Calculated properties

When randomly placed Ga atoms on Ru sites in Ru (space group P63/mmc) (3.1 per 100 lattice sites) is calculated with GGA-PBEsol, the minimum interatomic distance r_min for Ga-Ga pairs is 2.71 Å, the shortest Ga–Ru distance is 2.62 Å and the minimum interatomic distance r_min for Ru-Ru pairs is 2.57 Å.